Sc4PdAl (F-43m) / DFT (r2SCAN) / net moment: 0.14 μB/atom
Cu9(PO4)8 (P-1) / DFT (r2SCAN) / net moment: 0.06 μB/atom
Zn3Co3(AsO4)4 (P2_1/c) / r2SCAN+U / net moment: 0.00 μB/atom
LiEuBr4 (I41/a) / r2SCAN+rVV10 / net moment: 1.00 μB/atom
CoNiAs (Amm2) / DFT (r2SCAN) / net moment: 0.00 μB/atom
Rb2NpBr4Cl2 (C2/m) / r2SCAN+rVV10 / net moment: 0.33 μB/atom
La2CeSi2 (P4/mbm) / DFT (r2SCAN) / net moment: 0.00 μB/atom
Ba6InGa2 (Immm) / DFT (r2SCAN) / net moment: 0.11 μB/atom
Sr9Pb3N2 (P-3m1) / DFT (r2SCAN) / net moment: 0.06 μB/atom
ZnInCrS4 (Imma) / DFT (r2SCAN) / net moment: 0.00 μB/atom
Na2UPo3 (C2/m) / r2SCAN+rVV10 / net moment: 0.00 μB/atom
NaPuBr6 (R-3) / r2SCAN+U / net moment: 0.00 μB/atom
ZrCo4Pd (F-43m) / DFT (r2SCAN) / net moment: 1.05 μB/atom
Rb3OsCl8 (P6_3mc) / r2SCAN+rVV10 / net moment: 0.25 μB/atom
C10H18AuClCuN4O4 (C2221) / r2SCAN+rVV10 / net moment: 0.00 μB/atom
TiMn2Pt8 (C2/m) / DFT (r2SCAN) / net moment: 0.00 μB/atom
Y3Ge2 (P4/mbm) / DFT (r2SCAN) / net moment: 0.13 μB/atom
MnAg2Au (I4/mmm) / DFT (r2SCAN) / net moment: 0.00 μB/atom
Mn4InGeC2 (P-6m2) / DFT (r2SCAN) / net moment: 0.00 μB/atom
MnPd5Zn4 (P4/mmm) / DFT (r2SCAN) / net moment: 0.00 μB/atom
Ag3TeF8 (C222) / DFT (r2SCAN) / net moment: 0.08 μB/atom
CoPd4Cu (P4/mmm) / DFT (r2SCAN) / net moment: 0.48 μB/atom
Y2Co5Ni5 (Pmmm) / DFT (r2SCAN) / net moment: 0.85 μB/atom
MnRhPt6 (Fm-3m) / DFT (r2SCAN) / net moment: 0.00 μB/atom
NaCeIn2Cl6 (C2/m) / r2SCAN+U / net moment: 0.10 μB/atom
YScFe10 (Pmmm) / DFT (r2SCAN) / net moment: 1.99 μB/atom
NaEuPO4 (Cmcm) / DFT (r2SCAN) / net moment: 1.00 μB/atom
VRuB2 (Pmc2_1) / DFT (r2SCAN) / net moment: 0.00 μB/atom
AgPuS2 (P2_1/m) / DFT (r2SCAN) / net moment: 0.00 μB/atom
Fr2TaBr6 (Fm-3m) / r2SCAN+rVV10 / net moment: 0.11 μB/atom
Tl2CuUBr8 (P2/m) / r2SCAN+U / net moment: 0.00 μB/atom
RhPt9Al2 (P4/mmm) / DFT (r2SCAN) / net moment: 0.19 μB/atom